Relaxed structures from a DFT study of these cases:
- a 2-atom Zn cluster on hydroxylated monoclinic HfO2(-111), with 2.3 terminal OH and 2.3 bridging OH per nm²
- a single Zn adatom on hydroxylated monoclinic HfO2(-111), with 2.3 terminal OH and 2.3 bridging OH per nm²
- a 3-atom Zn cluster on hydroxylated monoclinic HfO2(-111), with 2.3 terminal OH and 2.3 bridging OH per nm²
- a 4-atom Zn cluster on hydroxylated monoclinic HfO2(-111), with 2.3 terminal OH and 2.3 bridging OH per nm²
- a 5-atom Zn cluster on hydroxylated monoclinic HfO2(-111), with 2.3 terminal OH and 2.3 bridging OH per nm²
- a 6-atom Zn cluster on hydroxylated monoclinic HfO2(-111), with 2.3 terminal OH and 2.3 bridging OH per nm²

They can include metastable forms and reference structures, such as a clean host or a free molecule. Learned potentials proposed many of the starting structures, and made any amorphous part.

A slab (H12Hf36O78Zn6), relaxed in r2SCAN+rVV10 with the first 45 atoms held:
132
Lattice="11.8704 0 0 -4.9449 11.0328 0 0 0 29.8" pbc="T T F"
H 5.752 0.768 2.002
H 0.146 4.445 2.002
H 6.412 8.123 2.002
O 6.536 0.736 2.554
O 0.931 4.414 2.554
O 7.197 8.091 2.554
H 7.313 2.318 2.788
H 1.708 5.995 2.788
H -3.897 9.673 2.788
O 7.826 3.063 3.194
O 2.221 6.74 3.194
O -3.384 10.418 3.194
O 10.59 0.437 3.717
O 4.985 4.115 3.717
O -0.62 7.792 3.717
O 4.18 0.523 3.891
O -1.425 4.201 3.891
O 4.84 7.878 3.891
O 1.743 1.993 4.308
Hf 9.5 2.306 4.263
O 8.008 5.67 4.308
Hf 3.895 5.984 4.263
O 2.403 9.348 4.308
Hf -1.71 9.662 4.263
Hf 6.26 0.164 4.484
O 8.253 0.694 4.527
Hf 3.756 2.563 4.467
Hf 0.655 3.842 4.484
O 2.648 4.372 4.527
Hf -1.849 6.241 4.467
Hf 6.92 7.519 4.484
O -2.957 8.05 4.527
Hf 4.416 9.918 4.467
Hf 0.508 0.409 4.787
Hf 6.773 4.087 4.787
Hf 1.168 7.764 4.787
O 5.818 2.115 5.187
O 0.212 5.793 5.187
O 6.478 9.47 5.187
O -0.556 2.245 5.378
O 5.71 5.923 5.378
O 0.105 9.6 5.378
O 8.502 3.201 5.728
O 2.897 6.879 5.728
O -2.708 10.556 5.728
O 3.698 2.773 6.437
O -1.901 6.448 6.433
O 4.357 10.116 6.433
O 6.613 0.15 6.789
O 1.016 3.825 6.797
O 7.27 7.506 6.786
O 0.203 0.298 6.938
O 6.469 3.979 6.947
O 0.867 7.653 6.94
Hf 5.482 1.982 7.299
Hf -0.108 5.656 7.298
Hf 6.154 9.328 7.293
Hf -0.267 2.278 7.545
Hf 0.39 9.633 7.544
O 4.219 0.408 7.602
O -1.377 4.092 7.607
Hf 5.995 5.963 7.581
O 4.879 7.77 7.619
O 9.621 1.683 7.666
Hf 8.514 3.503 7.738
O 4.026 5.353 7.699
O -1.583 9.038 7.673
Hf 2.911 7.165 7.755
Hf -2.703 10.846 7.753
Hf 8.363 0.119 7.972
Hf 2.764 3.787 8.008
Hf -2.85 7.48 7.98
O 8.049 5.481 8.334
O 1.766 1.789 8.36
O 2.43 9.144 8.355
O 7.234 1.96 8.51
O 1.639 5.631 8.515
O -3.983 9.303 8.506
O -1.054 6.688 8.843
O 5.216 10.37 8.84
O 4.538 2.962 8.862
O -0.296 2.518 9.578
O 6.005 6.249 9.601
O 0.381 9.909 9.579
O 8.83 3.527 9.892
O -2.412 10.854 9.915
O 3.209 7.21 9.964
O 8.02 0.008 10.063
O 2.417 3.645 10.109
O -3.171 7.346 10.082
Hf 1.462 1.671 10.507
Hf 7.738 5.366 10.468
Hf 2.122 9.04 10.493
Hf 7.609 1.95 10.737
O -0.002 5.07 10.718
O 5.624 1.377 10.83
Hf 1.989 5.603 10.822
Hf -1.11 6.888 10.806
O 6.254 8.768 10.79
Hf -3.618 9.272 10.828
Hf 5.159 10.604 10.796
Hf 4.484 3.166 10.856
O 6.526 3.767 10.915
O 0.245 0.096 11.021
Hf -1.251 3.486 11.036
O 0.897 7.452 10.986
Hf -0.616 10.81 11.049
Hf 4.977 7.233 11.113
O 4.11 5.197 11.333
O 9.63 1.582 11.415
O -1.538 8.924 11.415
O 3.904 9.115 11.529
O 3.24 1.605 11.557
O -2.334 5.336 11.557
O 0.41 2.713 12.096
O 6.721 6.316 12.09
O 1.072 10.032 12.115
H 0.923 3.454 12.51
H 7.208 7.036 12.568
H 1.587 10.723 12.566
O 1.686 5.038 12.73
O 7.983 8.64 12.741
O 7.333 1.549 12.814
H 8.161 1.498 13.305
Zn 5.048 5.039 13.307
H -3.112 8.63 13.308
H 2.396 4.943 13.382
Zn 5.862 2.591 13.765
Zn 4.077 7.345 14.028
Zn 3.732 3.28 14.943
Zn 5.863 4.172 15.682
Zn 3.897 5.909 15.948

A slab (H12Hf36O78Zn6), relaxed in r2SCAN+rVV10 with the first 45 atoms held:
132
Lattice="11.8704 0 0 -4.9449 11.0328 0 0 0 29.8" pbc="T T F"
H 5.752 0.768 2.002
H 0.146 4.445 2.002
H 6.412 8.123 2.002
O 6.536 0.736 2.554
O 0.931 4.414 2.554
O 7.197 8.091 2.554
H 7.313 2.318 2.788
H 1.708 5.995 2.788
H -3.897 9.673 2.788
O 7.826 3.063 3.194
O 2.221 6.74 3.194
O -3.384 10.418 3.194
O 10.59 0.437 3.717
O 4.985 4.115 3.717
O -0.62 7.792 3.717
O 4.18 0.523 3.891
O -1.425 4.201 3.891
O 4.84 7.878 3.891
O 1.743 1.993 4.308
Hf 9.5 2.306 4.263
O 8.008 5.67 4.308
Hf 3.895 5.984 4.263
O 2.403 9.348 4.308
Hf -1.71 9.662 4.263
Hf 6.26 0.164 4.484
O 8.253 0.694 4.527
Hf 3.756 2.563 4.467
Hf 0.655 3.842 4.484
O 2.648 4.372 4.527
Hf -1.849 6.241 4.467
Hf 6.92 7.519 4.484
O -2.957 8.05 4.527
Hf 4.416 9.918 4.467
Hf 0.508 0.409 4.787
Hf 6.773 4.087 4.787
Hf 1.168 7.764 4.787
O 5.818 2.115 5.187
O 0.212 5.793 5.187
O 6.478 9.47 5.187
O -0.556 2.245 5.378
O 5.71 5.923 5.378
O 0.105 9.6 5.378
O 8.502 3.201 5.728
O 2.897 6.879 5.728
O -2.708 10.556 5.728
O 3.704 2.77 6.433
O -1.909 6.439 6.433
O 4.358 10.128 6.437
O 6.621 0.147 6.797
O 1.005 3.828 6.786
O 7.274 7.505 6.79
O 0.204 0.301 6.946
O 6.472 3.976 6.94
O 0.863 7.654 6.938
Hf 5.497 1.978 7.298
Hf -0.112 5.651 7.293
Hf 6.142 9.337 7.299
Hf 5.996 5.955 7.544
Hf 0.394 9.633 7.545
O 4.227 0.414 7.607
Hf -0.27 2.285 7.58
O -1.387 4.092 7.619
O 4.879 7.764 7.603
O 9.631 1.675 7.698
O 4.022 5.36 7.672
O -1.589 9.038 7.665
Hf -2.696 10.858 7.739
Hf 8.516 3.486 7.755
Hf 2.903 7.169 7.753
Hf 8.369 0.11 8.008
Hf 2.755 3.803 7.979
Hf -2.847 7.475 7.972
O 1.782 1.804 8.334
O 8.036 5.465 8.356
O 2.426 9.145 8.36
O 7.244 1.953 8.514
O 1.622 5.626 8.504
O -3.977 9.315 8.511
O 4.551 3.012 8.841
O -1.05 6.693 8.84
O 5.199 10.318 8.862
O -0.264 2.568 9.601
O 5.987 6.232 9.578
O 0.364 9.875 9.578
O 3.194 7.177 9.914
O -2.379 10.882 9.893
O 8.815 3.529 9.965
O 2.435 3.669 10.081
O -3.19 7.362 10.064
O 3.078 11.002 10.11
Hf 1.471 1.69 10.47
Hf 7.728 5.361 10.493
Hf 2.121 9.026 10.506
O 5.602 1.392 10.713
Hf -3.601 9.305 10.736
Hf 7.592 1.925 10.823
Hf 4.494 3.21 10.805
O -0.012 5.091 10.789
Hf 1.988 5.596 10.826
Hf -1.107 6.926 10.796
O 6.284 8.732 10.826
O 0.26 0.089 10.913
Hf 5.145 10.52 10.858
O 6.502 3.775 10.983
Hf 4.99 7.132 11.048
O 0.905 7.451 11.021
Hf -0.592 10.842 11.035
Hf -1.282 3.553 11.114
O 9.713 1.52 11.345
O 4.067 5.246 11.413
O -1.58 8.937 11.416
O -2.36 5.434 11.531
O 3.272 1.659 11.557
O 3.899 8.96 11.556
O 0.462 2.648 12.085
O 6.678 6.353 12.114
O 1.07 10.069 12.096
H 1.582 10.81 12.511
H 0.95 3.367 12.562
H 7.193 7.046 12.565
O 7.279 1.369 12.731
O 1.716 4.972 12.741
O -3.881 8.904 12.813
Zn 10.596 1.342 13.323
H 2.49 4.962 13.309
H -3.054 8.854 13.307
H 7.979 1.289 13.396
Zn 6.521 9.956 13.757
Zn 9.757 3.695 14.052
Zn 4.379 10.642 14.951
Zn 11.471 0.466 15.687
Zn 9.678 2.312 16.02

A slab (H12Hf36O78Zn6), relaxed in r2SCAN+rVV10 with the first 45 atoms held:
132
Lattice="11.8704 0 0 -4.9449 11.0328 0 0 0 29.8" pbc="T T F"
H 5.752 0.768 2.002
H 0.146 4.445 2.002
H 6.412 8.123 2.002
O 6.536 0.736 2.554
O 0.931 4.414 2.554
O 7.197 8.091 2.554
H 7.313 2.318 2.788
H 1.708 5.995 2.788
H -3.897 9.673 2.788
O 7.826 3.063 3.194
O 2.221 6.74 3.194
O -3.384 10.418 3.194
O 10.59 0.437 3.717
O 4.985 4.115 3.717
O -0.62 7.792 3.717
O 4.18 0.523 3.891
O -1.425 4.201 3.891
O 4.84 7.878 3.891
O 1.743 1.993 4.308
Hf 9.5 2.306 4.263
O 8.008 5.67 4.308
Hf 3.895 5.984 4.263
O 2.403 9.348 4.308
Hf -1.71 9.662 4.263
Hf 6.26 0.164 4.484
O 8.253 0.694 4.527
Hf 3.756 2.563 4.467
Hf 0.655 3.842 4.484
O 2.648 4.372 4.527
Hf -1.849 6.241 4.467
Hf 6.92 7.519 4.484
O -2.957 8.05 4.527
Hf 4.416 9.918 4.467
Hf 0.508 0.409 4.787
Hf 6.773 4.087 4.787
Hf 1.168 7.764 4.787
O 5.818 2.115 5.187
O 0.212 5.793 5.187
O 6.478 9.47 5.187
O -0.556 2.245 5.378
O 5.71 5.923 5.378
O 0.105 9.6 5.378
O 8.502 3.201 5.728
O 2.897 6.879 5.728
O -2.708 10.556 5.728
O 3.699 2.765 6.437
O -1.902 6.456 6.44
O 4.363 10.128 6.43
O 6.608 0.161 6.793
O 1.013 3.831 6.801
O 7.283 7.498 6.793
O 0.203 0.298 6.938
O 6.472 3.975 6.944
O 0.866 7.654 6.947
Hf 5.48 1.982 7.312
Hf -0.124 5.666 7.31
Hf 6.159 9.331 7.293
Hf -0.271 2.283 7.536
Hf 6.002 5.957 7.545
O 4.218 0.41 7.62
O -1.388 4.093 7.596
O 4.887 7.769 7.598
Hf 0.388 9.639 7.571
O 9.618 1.687 7.671
O 4.02 5.356 7.679
Hf 2.913 7.18 7.731
O -1.58 9.029 7.688
Hf 8.51 3.498 7.75
Hf -2.697 10.838 7.754
Hf 8.359 0.123 7.973
Hf 2.775 3.781 7.994
Hf -2.833 7.463 8.013
O 2.444 9.163 8.322
O 1.761 1.786 8.35
O 8.037 5.472 8.36
O 7.224 1.951 8.539
O 1.635 5.635 8.519
O -3.97 9.299 8.502
O 5.202 10.367 8.832
O 4.543 2.972 8.877
O -1.06 6.648 8.887
O -0.292 2.57 9.568
O 5.983 6.22 9.569
O 0.397 9.904 9.597
O 8.805 3.512 9.906
O 3.208 7.227 9.882
O -2.419 10.86 9.934
O 2.403 3.67 10.089
O -3.185 7.33 10.121
O 3.087 11.025 10.084
Hf 1.446 1.674 10.474
Hf 7.727 5.362 10.504
Hf 2.136 9.036 10.455
Hf 2.006 5.622 10.709
O 6.251 8.753 10.675
Hf 7.585 1.94 10.781
O 0.012 5.071 10.835
Hf -3.626 9.286 10.813
Hf 5.153 10.566 10.792
O 5.613 1.404 10.896
Hf 4.485 3.264 10.895
Hf -1.134 6.87 10.91
O 0.218 0.104 10.97
Hf -1.271 3.475 11.045
O 6.52 3.779 10.996
Hf 5.011 7.177 11.024
O 0.93 7.445 10.998
Hf -0.642 10.867 11.107
O 4.031 5.291 11.345
O 9.644 1.581 11.424
O -1.535 8.906 11.386
O 3.219 1.673 11.474
O 9.499 5.288 11.564
O 3.934 9.024 11.553
O 0.406 2.68 12.11
O 6.669 6.407 12.091
O 1.174 10.012 12.082
H 1.74 10.761 12.372
H 7.173 7.138 12.525
H 0.925 3.377 12.551
O 7.861 8.801 12.731
O 7.434 1.296 12.825
O 1.798 5.227 12.805
H 8.341 1.243 13.153
H 2.657 5.041 13.214
H -3.355 8.907 13.439
Zn 0.874 6.837 13.515
Zn 4.341 2.412 13.695
Zn -1.177 8.105 13.816
Zn -0.967 10.598 14.02
Zn 6.146 0.696 14.456
Zn 1.254 9.078 14.512

A slab (H12Hf36O78Zn6), relaxed in r2SCAN+rVV10 with the first 45 atoms held:
132
Lattice="11.8704 0 0 -4.9449 11.0328 0 0 0 29.8" pbc="T T F"
H 5.752 0.768 2.002
H 0.146 4.445 2.002
H 6.412 8.123 2.002
O 6.536 0.736 2.554
O 0.931 4.414 2.554
O 7.197 8.091 2.554
H 7.313 2.318 2.788
H 1.708 5.995 2.788
H -3.897 9.673 2.788
O 7.826 3.063 3.194
O 2.221 6.74 3.194
O -3.384 10.418 3.194
O 10.59 0.437 3.717
O 4.985 4.115 3.717
O -0.62 7.792 3.717
O 4.18 0.523 3.891
O -1.425 4.201 3.891
O 4.84 7.878 3.891
O 1.743 1.993 4.308
Hf 9.5 2.306 4.263
O 8.008 5.67 4.308
Hf 3.895 5.984 4.263
O 2.403 9.348 4.308
Hf -1.71 9.662 4.263
Hf 6.26 0.164 4.484
O 8.253 0.694 4.527
Hf 3.756 2.563 4.467
Hf 0.655 3.842 4.484
O 2.648 4.372 4.527
Hf -1.849 6.241 4.467
Hf 6.92 7.519 4.484
O -2.957 8.05 4.527
Hf 4.416 9.918 4.467
Hf 0.508 0.409 4.787
Hf 6.773 4.087 4.787
Hf 1.168 7.764 4.787
O 5.818 2.115 5.187
O 0.212 5.793 5.187
O 6.478 9.47 5.187
O -0.556 2.245 5.378
O 5.71 5.923 5.378
O 0.105 9.6 5.378
O 8.502 3.201 5.728
O 2.897 6.879 5.728
O -2.708 10.556 5.728
O 3.703 2.768 6.433
O -1.907 6.444 6.437
O 4.357 10.122 6.432
O 6.611 0.147 6.784
O 1.006 3.83 6.796
O 7.276 7.5 6.793
O 0.205 0.301 6.944
O 6.472 3.979 6.939
O 0.866 7.651 6.94
Hf 5.495 1.977 7.295
Hf -0.123 5.657 7.303
Hf 6.153 9.335 7.296
Hf 5.994 5.955 7.541
Hf 0.392 9.631 7.546
O 4.227 0.414 7.62
Hf -0.271 2.28 7.577
O -1.382 4.087 7.622
O 4.883 7.768 7.61
O 9.625 1.681 7.68
O 4.013 5.36 7.67
Hf 2.907 7.175 7.743
O -1.58 9.032 7.676
Hf -2.699 10.847 7.747
Hf 8.517 3.49 7.756
Hf 8.359 0.121 7.981
Hf 2.756 3.791 7.978
Hf -2.84 7.473 7.997
O 1.786 1.793 8.342
O 2.426 9.148 8.349
O 8.031 5.473 8.36
O 7.238 1.952 8.5
O 1.627 5.629 8.524
O -3.971 9.309 8.498
O 4.553 3.012 8.844
O 5.197 10.358 8.836
O -1.058 6.655 8.863
O -0.265 2.534 9.605
O 5.965 6.194 9.579
O 0.374 9.895 9.577
O 8.799 3.517 9.942
O 3.212 7.2 9.906
O -2.399 10.862 9.924
O 2.429 3.667 10.081
O -3.167 7.364 10.096
O 3.065 11.003 10.077
Hf 1.463 1.67 10.487
Hf 7.717 5.348 10.482
Hf 2.13 9.044 10.494
O 5.603 1.401 10.72
O 6.244 8.724 10.688
Hf 7.604 1.921 10.819
Hf 4.495 3.218 10.805
Hf 1.99 5.611 10.753
Hf -3.644 9.287 10.814
Hf 5.142 10.561 10.8
O -0.003 5.071 10.853
Hf -1.116 6.882 10.857
O 0.914 7.454 10.924
O 0.232 0.078 10.967
O 6.5 3.777 11.021
Hf 4.995 7.152 11.035
Hf -0.594 10.87 11.02
Hf -1.288 3.461 11.145
O 9.664 1.519 11.35
O 4.026 5.251 11.425
O -2.383 5.364 11.509
O -1.542 8.961 11.487
O 3.275 1.675 11.554
O 3.917 9.007 11.571
O 0.489 2.633 12.077
O 6.682 6.399 12.121
O 1.052 10.053 12.107
H 7.175 7.2 12.468
H 1.574 10.781 12.539
H 0.964 3.274 12.628
O 7.294 1.321 12.728
O 7.848 8.727 12.718
O 1.739 5.194 12.819
H 8.036 1.396 13.335
H 2.564 5.205 13.317
H -3.353 8.692 13.42
Zn -0.88 8.37 13.519
Zn -1.831 4.321 13.832
Zn 0.139 6.02 13.77
Zn 7.653 4.98 14.194
Zn -2.23 6.779 14.917
Zn -0.024 7.517 15.742

A slab (H12Hf36O78Zn6), relaxed in PBEsol with the first 45 atoms held:
132
Lattice="11.8704 0 0 -4.9449 11.0328 0 0 0 29.8" pbc="T T F"
H 5.752 0.768 2.002
H 0.146 4.445 2.002
H 6.412 8.123 2.002
O 6.536 0.736 2.554
O 0.931 4.414 2.554
O 7.197 8.091 2.554
H 7.313 2.318 2.788
H 1.708 5.995 2.788
H -3.897 9.673 2.788
O 7.826 3.063 3.194
O 2.221 6.74 3.194
O -3.384 10.418 3.194
O 10.59 0.437 3.717
O 4.985 4.115 3.717
O -0.62 7.792 3.717
O 4.18 0.523 3.891
O -1.425 4.201 3.891
O 4.84 7.878 3.891
O 1.743 1.993 4.308
Hf 9.5 2.306 4.263
O 8.008 5.67 4.308
Hf 3.895 5.984 4.263
O 2.403 9.348 4.308
Hf -1.71 9.662 4.263
Hf 6.26 0.164 4.484
O 8.253 0.694 4.527
Hf 3.756 2.563 4.467
Hf 0.655 3.842 4.484
O 2.648 4.372 4.527
Hf -1.849 6.241 4.467
Hf 6.92 7.519 4.484
O -2.957 8.05 4.527
Hf 4.416 9.918 4.467
Hf 0.508 0.409 4.787
Hf 6.773 4.087 4.787
Hf 1.168 7.764 4.787
O 5.818 2.115 5.187
O 0.212 5.793 5.187
O 6.478 9.47 5.187
O -0.556 2.245 5.378
O 5.71 5.923 5.378
O 0.105 9.6 5.378
O 8.502 3.201 5.728
O 2.897 6.879 5.728
O -2.708 10.556 5.728
O 3.7 2.769 6.436
O -1.9 6.46 6.438
O 4.366 10.133 6.429
O 6.608 0.165 6.793
O 1.011 3.834 6.801
O 7.283 7.502 6.793
O 0.207 0.3 6.935
O 6.476 3.976 6.941
O 0.869 7.656 6.945
Hf 5.479 1.979 7.305
Hf -0.125 5.663 7.303
Hf 6.159 9.328 7.286
Hf -0.267 2.288 7.536
Hf 6.006 5.961 7.542
O 4.215 0.411 7.612
O -1.392 4.093 7.589
O 4.884 7.77 7.588
Hf 0.393 9.644 7.57
O 9.62 1.691 7.679
O 4.022 5.36 7.685
Hf 2.91 7.18 7.733
O -1.577 9.034 7.697
Hf 8.506 3.499 7.752
Hf -2.702 10.839 7.755
Hf 8.361 0.128 7.976
Hf 2.777 3.787 7.996
Hf -2.831 7.468 8.014
O 2.443 9.165 8.323
O 1.754 1.79 8.353
O 8.031 5.474 8.361
O 7.224 1.952 8.539
O 1.636 5.634 8.518
O -3.969 9.299 8.503
O 5.205 10.364 8.827
O 4.543 2.974 8.87
O -1.059 6.648 8.88
O -0.294 2.579 9.567
O 5.982 6.235 9.565
O 0.396 9.911 9.595
O 8.801 3.518 9.909
O 3.206 7.228 9.883
O -2.422 10.868 9.933
O 2.408 3.673 10.087
O -3.181 7.334 10.113
O 3.094 11.03 10.079
Hf 1.441 1.678 10.478
Hf 7.722 5.37 10.507
Hf 2.134 9.041 10.458
Hf 2.01 5.628 10.706
O 6.254 8.765 10.687
Hf 7.588 1.948 10.776
O 0.013 5.08 10.836
Hf -3.62 9.291 10.807
Hf 5.152 10.567 10.785
O 5.612 1.418 10.895
Hf 4.481 3.261 10.885
Hf -1.137 6.871 10.899
O 0.22 0.107 10.987
Hf -1.27 3.48 11.047
O 6.516 3.785 11.001
Hf 5.016 7.181 11.027
O 0.93 7.448 10.997
Hf -0.637 10.873 11.102
O 9.642 1.588 11.431
O 4.028 5.294 11.356
O -1.532 8.912 11.373
O 3.22 1.677 11.476
O 3.937 9.029 11.544
O -2.368 5.297 11.558
O 0.411 2.703 12.103
O 6.676 6.43 12.081
O 1.177 10.029 12.078
H 1.746 10.805 12.373
H 0.934 3.445 12.508
H 7.193 7.212 12.48
O 7.873 8.716 12.71
O 7.429 1.251 12.798
O 1.786 5.159 12.792
H 8.353 1.183 13.11
H 2.663 4.97 13.192
H -3.288 8.732 13.396
Zn 0.858 6.794 13.51
Zn 4.397 2.449 13.702
Zn -1.183 8.076 13.832
Zn -0.981 10.588 13.98
Zn 6.13 0.678 14.492
Zn 1.215 9.064 14.509

A slab (H12Hf36O78Zn6), relaxed in rev-vdW-DF2 with the first 45 atoms held:
132
Lattice="11.8704 0 0 -4.9449 11.0328 0 0 0 29.8" pbc="T T F"
H 5.752 0.768 2.002
H 0.146 4.445 2.002
H 6.412 8.123 2.002
O 6.536 0.736 2.554
O 0.931 4.414 2.554
O 7.197 8.091 2.554
H 7.313 2.318 2.788
H 1.708 5.995 2.788
H -3.897 9.673 2.788
O 7.826 3.063 3.194
O 2.221 6.74 3.194
O -3.384 10.418 3.194
O 10.59 0.437 3.717
O 4.985 4.115 3.717
O -0.62 7.792 3.717
O 4.18 0.523 3.891
O -1.425 4.201 3.891
O 4.84 7.878 3.891
O 1.743 1.993 4.308
Hf 9.5 2.306 4.263
O 8.008 5.67 4.308
Hf 3.895 5.984 4.263
O 2.403 9.348 4.308
Hf -1.71 9.662 4.263
Hf 6.26 0.164 4.484
O 8.253 0.694 4.527
Hf 3.756 2.563 4.467
Hf 0.655 3.842 4.484
O 2.648 4.372 4.527
Hf -1.849 6.241 4.467
Hf 6.92 7.519 4.484
O -2.957 8.05 4.527
Hf 4.416 9.918 4.467
Hf 0.508 0.409 4.787
Hf 6.773 4.087 4.787
Hf 1.168 7.764 4.787
O 5.818 2.115 5.187
O 0.212 5.793 5.187
O 6.478 9.47 5.187
O -0.556 2.245 5.378
O 5.71 5.923 5.378
O 0.105 9.6 5.378
O 8.502 3.201 5.728
O 2.897 6.879 5.728
O -2.708 10.556 5.728
O 4.358 10.126 6.445
O 3.693 2.76 6.451
O -1.906 6.451 6.454
O 6.611 0.154 6.805
O 1.015 3.831 6.811
O 7.282 7.5 6.809
O 0.204 0.295 6.953
O 6.469 3.971 6.956
O 0.864 7.65 6.962
Hf 5.487 1.976 7.319
Hf -0.12 5.659 7.317
Hf 6.155 9.333 7.31
O 4.219 0.407 7.649
Hf -0.268 2.278 7.567
O -1.388 4.09 7.625
Hf 5.999 5.952 7.569
O 4.882 7.768 7.626
Hf 0.391 9.636 7.601
O 9.623 1.68 7.691
O 4.015 5.353 7.694
O -1.582 9.023 7.706
Hf 8.504 3.488 7.77
Hf 2.903 7.176 7.757
Hf -2.702 10.834 7.774
Hf 8.357 0.115 8.011
Hf 2.766 3.78 8.021
Hf -2.848 7.461 8.036
O 1.762 1.781 8.386
O 8.032 5.464 8.388
O 2.436 9.158 8.369
O -3.974 9.299 8.538
O 7.225 1.942 8.554
O 1.626 5.628 8.556
O 4.554 2.984 8.902
O -1.052 6.654 8.915
O 5.21 10.362 8.874
O -0.291 2.554 9.612
O 5.971 6.201 9.609
O 0.37 9.868 9.649
O 3.199 7.217 9.931
O 8.806 3.508 9.952
O -2.406 10.861 9.98
O 2.408 3.658 10.126
O -3.195 7.319 10.145
O 3.087 11.011 10.129
Hf 1.456 1.664 10.54
Hf 2.122 9.035 10.538
Hf 7.724 5.349 10.554
O 6.251 8.737 10.732
Hf 2.003 5.614 10.781
Hf 5.151 10.552 10.85
O 5.598 1.386 10.883
Hf 7.588 1.923 10.856
Hf 4.482 3.22 10.905
O 0.011 5.059 10.882
Hf -1.131 6.869 10.912
Hf -3.619 9.272 10.873
O 0.227 0.088 11.05
Hf -1.27 3.456 11.104
O 6.513 3.766 11.061
Hf 5.006 7.155 11.083
O 0.92 7.433 11.09
Hf -0.633 10.841 11.177
O 4.027 5.268 11.429
O 9.659 1.564 11.481
O -1.551 8.878 11.45
O 3.224 1.681 11.585
O -2.367 5.302 11.635
O 3.929 9.007 11.634
O 0.411 2.673 12.177
O 6.666 6.386 12.156
O 1.159 10.032 12.164
H 1.688 10.801 12.532
H 0.944 3.392 12.598
H 7.175 7.154 12.567
O 7.37 1.308 12.839
O 7.862 8.714 12.79
O 1.794 5.08 12.862
H 8.238 1.256 13.279
H 2.673 4.949 13.274
H -3.307 8.697 13.474
Zn 0.641 6.519 13.807
Zn 4.859 2.92 13.982
Zn -1.191 10.445 14.046
Zn -1.363 7.877 14.617
Zn 1.218 8.922 14.835
Zn 5.867 0.663 15.059

A slab (H12Hf36O78Zn6), relaxed in PBEsol with the first 45 atoms held:
132
Lattice="11.8704 0 0 -4.9449 11.0328 0 0 0 29.8" pbc="T T F"
H 5.752 0.768 2.002
H 0.146 4.445 2.002
H 6.412 8.123 2.002
O 6.536 0.736 2.554
O 0.931 4.414 2.554
O 7.197 8.091 2.554
H 7.313 2.318 2.788
H 1.708 5.995 2.788
H -3.897 9.673 2.788
O 7.826 3.063 3.194
O 2.221 6.74 3.194
O -3.384 10.418 3.194
O 10.59 0.437 3.717
O 4.985 4.115 3.717
O -0.62 7.792 3.717
O 4.18 0.523 3.891
O -1.425 4.201 3.891
O 4.84 7.878 3.891
O 1.743 1.993 4.308
Hf 9.5 2.306 4.263
O 8.008 5.67 4.308
Hf 3.895 5.984 4.263
O 2.403 9.348 4.308
Hf -1.71 9.662 4.263
Hf 6.26 0.164 4.484
O 8.253 0.694 4.527
Hf 3.756 2.563 4.467
Hf 0.655 3.842 4.484
O 2.648 4.372 4.527
Hf -1.849 6.241 4.467
Hf 6.92 7.519 4.484
O -2.957 8.05 4.527
Hf 4.416 9.918 4.467
Hf 0.508 0.409 4.787
Hf 6.773 4.087 4.787
Hf 1.168 7.764 4.787
O 5.818 2.115 5.187
O 0.212 5.793 5.187
O 6.478 9.47 5.187
O -0.556 2.245 5.378
O 5.71 5.923 5.378
O 0.105 9.6 5.378
O 8.502 3.201 5.728
O 2.897 6.879 5.728
O -2.708 10.556 5.728
O 3.705 2.775 6.431
O -1.906 6.447 6.437
O 4.359 10.127 6.43
O 6.613 0.152 6.784
O 1.005 3.833 6.797
O 7.277 7.504 6.795
O 0.209 0.301 6.941
O 6.475 3.981 6.937
O 0.869 7.652 6.938
Hf 5.493 1.974 7.287
Hf -0.125 5.654 7.297
Hf 6.154 9.331 7.289
Hf 5.999 5.961 7.54
Hf 0.396 9.636 7.543
O 4.223 0.414 7.606
Hf -0.266 2.284 7.575
O -1.385 4.088 7.614
O 4.88 7.769 7.599
O 9.627 1.686 7.686
O 4.016 5.364 7.678
Hf 2.903 7.177 7.744
O -1.578 9.036 7.683
Hf -2.702 10.847 7.749
Hf 8.512 3.492 7.757
Hf 8.361 0.127 7.982
Hf 2.758 3.797 7.98
Hf -2.836 7.478 8.002
O 1.783 1.796 8.344
O 8.025 5.475 8.363
O 2.421 9.152 8.35
O 7.236 1.952 8.502
O 1.627 5.63 8.523
O -3.972 9.309 8.503
O 4.553 3.008 8.838
O 5.2 10.357 8.831
O -1.056 6.655 8.859
O -0.268 2.535 9.601
O 5.966 6.213 9.575
O 0.376 9.915 9.572
O 8.796 3.522 9.941
O 3.209 7.206 9.906
O -2.402 10.867 9.925
O 2.432 3.672 10.077
O -3.16 7.366 10.094
O 3.072 11.011 10.07
Hf 1.459 1.673 10.489
Hf 7.71 5.354 10.487
Hf 2.127 9.052 10.496
O 5.606 1.413 10.732
Hf 1.994 5.62 10.745
O 6.248 8.737 10.705
Hf 7.608 1.93 10.808
Hf 4.491 3.219 10.797
O -0.001 5.079 10.847
Hf -3.638 9.293 10.81
Hf 5.141 10.562 10.792
Hf -1.118 6.882 10.856
O 0.915 7.459 10.933
O 0.234 0.082 10.986
O 6.497 3.781 11.022
Hf 4.999 7.157 11.038
Hf -0.588 10.874 11.025
Hf -1.286 3.466 11.137
O 9.665 1.528 11.353
O 4.021 5.258 11.428
O 3.276 1.681 11.544
O -2.379 5.361 11.505
O -1.541 8.969 11.482
O 3.92 9.016 11.56
O 0.497 2.661 12.073
O 6.683 6.417 12.109
O 1.067 10.079 12.095
H 7.196 7.256 12.445
H 1.604 10.853 12.501
H 0.988 3.371 12.553
O 7.295 1.258 12.706
O 7.865 8.644 12.701
O 1.728 5.126 12.799
H 8.065 1.293 13.3
H 2.571 5.135 13.287
H -3.297 8.554 13.383
Zn -0.881 8.349 13.521
Zn -1.821 4.29 13.823
Zn 0.142 5.999 13.766
Zn 7.67 4.99 14.166
Zn -2.237 6.754 14.912
Zn -0.033 7.499 15.748
